First-principles data

orthorhombic silicon carbodiimide nitride (Si2CN4) (Aea2), Li_{Si} center
functional: DFT (r2SCAN)
number of singly occupied orbitals in the -1 charge state: 0.0
number of singly occupied orbitals in the -2 charge state: 1
number of singly occupied orbitals in the -3 charge state: 0.0

amorphous In-Zn oxide (In:Zn = 5:1), In atom (with a share of the trapped electrons; neighbours O at 2.06, 2.06, 2.15 and 2.41 Å; nearest metal In at 2.83 Å; 4.22 Å from the defect) at interstitial H (charge -1; as a hydroxyl; nearest metals In at 2.6 Å, In at 3.0 Å, In at 3.0 Å, In at 3.3 Å and In at 3.3 Å)
functional: DFT (r2SCAN)
remark: such values missed their lab check, which had only other elements; a learned potential made the glass; the structure isn't a minimum in HSE06; it may ionize in a larger cell; metals trap two of the electrons, and in HSE06 such forms are almost never as stable as charge +1; includes a lasting rearrangement of the glass
¹¹⁵In quadrupolar coupling constant C_Q: 201 MHz
EFG asymmetry parameter η: 0.47